Computed values

r²SCAN run on (100)-oriented Al₃Ir₄Pt₂Zr surface (P4/mmm) finished: surface energy = 2.4 J/m2
r²SCAN run on strontium aluminum niobate (R-3m) finished: net magnetic moment = 0.0 μB/atom